Calculated properties

gas-phase protolysis Cu(hfac)(vtms) + HCl → Cu(vtms)Cl + Hhfac, Hhfac: hexafluoroacetylacetone (enol), hfac: hexafluoroacetylacetonate, vtms: vinyltrimethylsilane, SiC5H12; transition-state theory with Eckart tunneling on r²SCAN-D4//ωB97X-D3(BJ) (remark: the same calculation in ωB97M-V missed its lab check on rates); log₁₀ of the rate coefficient in cm³ molecule⁻¹ s⁻¹ at 100 °C in the high-pressure limit: -14.3; log₁₀ of the rate coefficient in cm³ molecule⁻¹ s⁻¹ at 200 °C in the high-pressure limit: -14.3; log₁₀ of the rate coefficient in cm³ molecule⁻¹ s⁻¹ at 300 °C in the high-pressure limit: -14.2; log₁₀ of the rate coefficient in cm³ molecule⁻¹ s⁻¹ at 400 °C in the high-pressure limit: -14.1
wurtzite-type GaN with scandium substituted on 58.3% of the cation sites, stress-free, one quasi-random Sc28Ga20N48 cell, uniform polarization reversal through the layered hexagonal structure; LDA (remark: the same calculation in r2SCAN+rVV10 missed its lab check; real films switch at far lower fields); intrinsic coercive field for forward switching, from the steepest slope of the energy path: 3.2 MV/cm; homogeneous-switching coercive field from the path's steepest slope, backward: 3.0 MV/cm
an adatom of P on free-standing monolayer 2H-WS2; dielectric-dependent range-separated hybrid r²SCAN; lowest-energy charge state for a mid-gap Fermi level: 0.00 e; upper end of the range of stable charges: 1 e; stable charge state, min.: -1 e
nitrogen incorporated in place of oxygen in a low-density amorphous InGaZnO$_{4}$ network (mass density 4.75 g/cm³), at an O site originally bonded to Ga at 1.83 Å, Ga at 1.85 Å, Zn at 1.90 Å; DD-PBE0 (remark: a learned potential made the glass; not checked against measurements, and a related check on crystals missed; a single hole may be bound too weakly; one site in one model); (0/-) thermodynamic transition level below the conduction band edge: 0.84 eV; (0/-) thermodynamic transition level above the valence band edge: 3.30 eV
a-InGaZnO (In:Ga:Zn = 2:2:1), 28 Ga atoms, defect-free, quenched sample 8; LAK on r²SCAN geometries (remark: such values missed their lab check; a learned potential made the glass); avg. ⁷¹Ga QCC magnitude (C_Q, all sites): 15.0 MHz; average absolute nuclear quadrupole coupling constant (C_Q) of ⁷¹Ga for the 25 sites with 4-fold oxygen coordination: 15.1 MHz
otherwise Cl-covered Si(001)-2×1, reaction SiCl2(g) → SiCl2* (addition to dangling bonds; the Si atom bridges the two sites) at the two atoms of one dimer (bare Ge and bare Ge), 2.36 nm² cell; r²SCAN+rVV10; newly formed Si-Ge bond length in the product (shorter of two): 2.36 Å; r(Si-Ge) of the longer of the two newly formed bonds in the final state: 2.36 Å
H interstitial near the amorphous HfO$_{2}$/monolayer MoS$_{2}$ interface, 0.3 Å into the monolayer MoS2 from interface 1, bonded to 1 O at charge +1, bonded to 1 Hf at charge -1; TASK (remark: one site in one model; shallow levels aren't counted); energetically favoured defect charge q throughout the energy gap of single-layer MoS$_{2}$: 1 e
amorphous Ga$_{2}$O$_{3}$, O atom (bonded to 3 Ga; 3.53 Å from the defect) at an O vacancy (charge 0; the missing O was bonded to 2 Ga; nearest metals Ga at 1.3 Å, Ga at 1.6 Å, Ga at 3.0 Å, Ga at 3.5 Å and Ga at 3.7 Å); r2SCAN (remark: not checked against measurements; a learned potential made the glass; includes a lasting rearrangement of the glass; with the core hole its sign may differ); initial-state contribution to the O 1s binding energy shift from the average over O atoms in the defect-free film: 0.43 eV; ΔE$_{B}$(O 1s, initial state) with respect to the same site in the defect-free cell: -0.06 eV
a-SiO$_{2}$ with an OH site density of 4.1 sites/nm², reaction Si(OH)(OtBu)3 → C12H27O4Si* + H* (by O-H scission, opening one of the surface's Si-O bonds; Si(OH)(OtBu)3 = tris(tert-butoxy)(hydroxy)silane), 1.45 nm² cell; rev-vdW-DF2//r²SCAN+rVV10 (remark: not checked against measurements; one patch of a glass that a learned potential made; the slab has a lower form); reaction energy before product desorption, relative to the separated reactants, with the surface annealed: -1.40 eV
silicon, defect pair of As on a lattice site and N on a lattice site, charge 0, C3v symmetry, local vibrational mode: the only one, 2-fold degenerate; r2SCAN; harmonic vibrational frequency: 684 cm-1; harmonic frequency calculated in the 64-atom host supercell with one k-point: 685 cm-1; harmonic LVM frequency (defect nitrogen as ¹⁵N instead of ¹⁴N): 666 cm-1
AlCl₃/Ni(111), clean surface, not dissociated, surface concentration 1.20E14 cm-2; r²SCAN+rVV10 (remark: at best metastable, as a reacted form is lower in r2SCAN+rVV10); shortest Al(adsorbate)-Ni(surface) bond length: 2.33 Å; shortest Cl(adsorbate)-Ni(surface) bond length: 2.36 Å; maximum adsorption-induced Al–Cl bond length change: 0.188 Å
HCl-mediated Sn–O bond scission in aqueous Sn(CH$_{3}$)(OH)$_{2}$-OSn(OH)$_{2}$CH$_{3}$ (a molecular model of a tin-oxo photoresist), 3 further explicit waters, etchant at 1 mol/L, its parts already together, a path on which the metal first binds the new group; ωB97M-V/SMD//B3LYP-D4 (remark: this method missed its lab check; the change with temperature is unreliable; the metal has fewer neighbors than in many solids, so may react far more easily than its film; the metal may hold too few waters; ωB97M-V's barriers on metals are below measured ones; forms with a further bridge, which can be much lower, were left out); effective activation Gibbs energy at 80 °C (maximum rise above the lowest preceding minimum, reactants included): 32.9 kJ mol⁻¹; per-bond log10 TST rate (rate in s⁻¹) for 1 M preassociated etchant at T = 80 °C: 8.0
Ge–O bond cleavage in GeH$_{2}$(SiH$_{3}$)-OH (a cluster model of SiGe) by HF in aqueous solution, 3 further explicit waters, etchant at 1 mol/L, associative path; LC-ωPBE-D3(BJ)/SMD//B3LYP-D4 (remark: this method missed its lab check; no saddle was found, so a constrained structure stands in for it); Gibbs free energy of TS2 (Ge–O bond cleavage) relative to the separated reactants at 25 °C: 16.0 kJ mol⁻¹
a stack of MoSe2, WSe2 and WSe2 (bottom to top) in AbA CaC AcA stacking, sites lettered from the bottom, anions in capitals, strained to a common lattice; rev-vdW-DF2 (remark: not checked against measurements); a: 3.297 Å; interlayer binding energy E$_{b}$ per interface: 22.76 meV Å⁻²; potential step (top vacuum minus bottom vacuum): 94.9 mV; out-of-plane 2D polarization (positive upward): 0.840 pC/m
the reaction MoCl4* + Si* → MoCl3* + SiCl* on Si-terminated Mo3Si(110); rev-vdW-DF2 (remark: this method missed its lab check); activation energy relative to the separately adsorbed reactants: 0.56 eV
clean (110) surface of AlAs, reaction Mg (adatom) + Al (top layer) → Mg (top layer) + Al (adatom) (an adatom's exchange into the top layer), 1.36 nm² cell; r²SCAN+rVV10 (remark: not checked against measurements); energy of reaction: 0.53 eV; energy of reaction to the product, lowest-energy site found: -0.28 eV
α-AlF3(01-12) at its sixfold site, ligand transfer F* + CCl4 → Cl* + CFCl3, which hands Cl to a top Al atom (originally bonded to 6 F), 1.92 nm² cell; rev-vdW-DF2//r²SCAN+rVV10 (remark: r2SCAN+rVV10 missed its lab check on barriers; a higher saddle may lie on the way; the barrier may be largely the molecule's release from another site; the saddle may be that of another motion); reaction barrier with respect to the adsorbed reactant: 0.74 eV; energy of the TS referenced to the separated reactants: 0.23 eV; reverse reaction barrier with an intermediate as the initial state: 0.74 eV; E$_{a}$,overall (largest rise from any state to a later one, incl. desorption): 0.74 eV
second transition state in the aqueous cleavage of the Si-B bond of Si(OH)3-BH3⁻ (a cluster model of boron-doped silicon) by HF2⁻, 3 further explicit waters, etchant at 1 mol/L, direct path with no adduct; at this point: Si-F forms and Si-B breaks; B3LYP-D4/C-PCM (remark: continuum solvation is poor at so high a charge); Si–B distance to the leaving group: 2.554 Å; imaginary frequency magnitude: 172 cm-1; Si-F distance (forming bond): 2.457 Å; angle between the incoming and leaving groups at the reaction center: 160 degrees
BH$_{2}$N(C(CH$_{3}$)(NCH$_{3}$))(CH$_{3}$) adsorbate on the Ru(10-11) slab; rev-vdW-DF2 (remark: this method missed its lab check); binding energy to the surface (negative if bound): -3.79 eV; formation energy referenced to gas-phase BH$_{3}$, NH$_{3}$, CH$_{4}$ and H$_{2}$: -0.70 eV
gaseous RuI; r²SCAN-D4//PBE0-D3(BJ) (remark: spin-orbit coupling is treated only roughly); broken-symmetry (BS) doublet energy referenced to the quartet: 60.8 kJ mol⁻¹
bare Rh(111), Cl atom (in Cl4Mo; bonded to Mo, and to 2 Rh of the surface; one of 2 alike) of the adsorbed product of the step MoCl5 → MoCl4* + Cl*, coverage 1.01 per nm²; r²SCAN+rVV10 (remark: the product may have lower forms); r(Cl-Mo): 2.49 Å; shortest Cl–Rh_surf bond distance: 2.57 Å; Cl-Rh bond length to surface (max): 2.62 Å; height z (z = 0 at the top heavy atom of the adsorbate-free surface): 2.2 Å
a-InGaZnO (In:Ga:Zn = 2:3:1), O atom (of a hydroxyl; neighbours Ga at 1.85 Å (which has 4 O), In at 2.21 Å (6 O); H at 1.000 Å; 1.0 Å from the defect) at interstitial H (charge +1; as a hydroxyl; nearest metals Ga at 2.4 Å, In at 2.6 Å, In at 2.9 Å, Zn at 3.0 Å and Ga at 3.1 Å); r2SCAN (remark: not checked against measurements; a learned potential made the glass; includes a lasting rearrangement of the glass; without the cell's charged background, about 0.2 eV higher per unit of positive charge; with the core hole its sign may differ); initial-state contribution to the O 1s binding energy shift from the average over O atoms in the defect-free film: 0.36 eV; ΔE$_{B}$(O 1s, initial state) with respect to the same site in the defect-free cell: 1.46 eV
β-Si3N4 [P63/m], N on Si's site, charge -2, C1 symmetry, local vibrational mode: the only one found about its light atoms, mainly a stretch of N-N, in a phonon gap; r2SCAN (remark: the defect has a further local mode, which wasn't calculated); fraction of the mode's kinetic energy on one N atom 1.44 Å from the defect N atom: 0.28; KE(defect N)/KE(mode): 0.24; fractional contribution of a nearby silicon atom to the kinetic energy of the mode (greater of 2 such contributions): 0.07; fraction of the mode's kinetic energy on a nearby Si atom (smaller contribution of 2 such atoms): 0.06; fraction of the mode's kinetic energy on one N atom 1.45 Å from the defect N atom: 0.02; angle between the c axis and the displacement of the defect N atom: 65 degrees
Si–N bond cleavage in Si(OH)$_{3}$-NHCH$_{3}$ (a cluster model of SiCN) by H$_{3}$PO$_{4}$ in aqueous solution, 3 further explicit waters, etchant at 1 mol/L, associative path; PBE0-D3(BJ)/SMD//B3LYP-D4 (remark: this method missed its lab check; ωB97M-V's Si-N barriers are far below those from measured etch rates); effective activation Gibbs energy at 25 °C (maximum rise above the lowest preceding minimum, reactants included): 28.6 kJ mol⁻¹; common logarithm of the transition-state theory (TST) rate per bond per second in 1 molar etchant at 25 °C: 7.8
Si(NHSiH$_{3}$)(NH$_{2}$)$_{2}$-NHSiH$_{3}$ + H$_{3}$O⁺ acid hydrolysis reaction in water (Si–N cleavage, silicon nitride cluster model), 3 further explicit waters, etchant at 1 mol/L, associative path; ωB97M-V/SMD//B3LYP-D4 (remark: this method missed its lab check; in ωB97M-V/SMD it lies below a neighboring minimum, so is no barrier from that side); relative free energy of TS3 (3 H transfers, 25 °C, isolated reactants = 0): 1.2 kJ mol⁻¹; G(TS4) − G(separated reactants) for H transfer at 25 °C: 5.7 kJ mol⁻¹
Cd segregated at the Σ7 (321)[-111] symmetric tilt grain boundary in fcc Al, substituting for Al 2.1 Å from the boundary plane, one solute atom per 1.19 nm²; r2SCAN (remark: this method missed its lab check); segregation energy from substitutional solution in bulk aluminum (negative when the solute is bound): -0.28 eV
monoclinic zirconium dioxide, defect pair of an O vacancy and a Zr vacancy, charge -1, spin 1/2, on the O site with 3 Zr at a mean 2.09 Å, about C1 symmetry, nucleus: O with 2 Zr at 1.93 to 2.00 Å, 2.82 Å from the atom with the most spin; r²SCAN on HSE06 geometries (remark: this charge is never the stable one; in a test radical the isotropic part was over 25% off the all-electron value); isotropic hyperfine interaction with the oxygen-17 nucleus: -11.7 MHz; anisotropic ¹⁷O hyperfine coupling constant b (A∥ = a + 2b): -6.65 MHz
reaction Ir(acac)(CO)* → Ir(acac)* + CO* on Ir(211), acac: acetylacetonate; optB88-vdW//rev-vdW-DF2 (remark: this method puts whole depositions too far uphill); reaction energy for separately adsorbed reactants and products: -0.31 eV
3C-SiC (space group F-43m) with 0.926% of the C atoms replaced by Bi (4.5×10²⁰ cm⁻³), periodic array of neutral dopants, at the undoped r2SCAN lattice, no spin-orbit coupling; r2SCAN (remark: the same calculation in HSE06 missed its lab check); electron effective mass from the plasma frequency (undoped host, rigid bands, same n): 0.327 mₑ; unscreened ħω_p (undoped host, rigid bands, same electron concentration): 1.38 eV
Mo(111) with adsorbed MoOI$_{2}$; optB88-vdW//rev-vdW-DF2 (remark: the same calculation in rev-vdW-DF2 missed its lab check on binding energies; a bond is so stretched that an adsorbate may be little more than its pieces); free energy of adsorption with harmonic vibrational contributions at 200 °C and 10 Pa: -5.64 eV; free energy of adsorption with harmonic vibrational contributions at 300 °C and 10 Pa: -5.33 eV; free energy of adsorption with harmonic vibrational contributions at 400 °C and 10 Pa: -5.03 eV
an N dangling bond (backed by two Si) near the interface of SiO2 on Si3N4, 6.6 Å into the amorphous Si3N4 from interface 2; TASK (remark: one site in one model; shallow levels aren't counted); thermodynamically stable charge state with E$_{F}$ at the valence band maximum of amorphous Si$_{3}$N$_{4}$: 1 e; stable charge state at the CBM of amorphous Si$_{3}$N$_{4}$: -1 e
disordered RuO2 layer on Ru(0001), with 3.8 OH per nm² (a model of ruthenium's native oxide), reaction Hf(NMe2)4 → C8H23HfN4* + H* (by C-H scission; Hf(NMe2)4 = tetrakis(dimethylamido)hafnium), 1.57 nm² cell; r²SCAN+rVV10 (remark: this method missed its lab check on barriers; a structure isn't fully relaxed; includes a change of the surface's moments; includes a rearrangement of the surface; one patch of a glass that a learned potential made); energy barrier with respect to the adsorbed state: 1.02 eV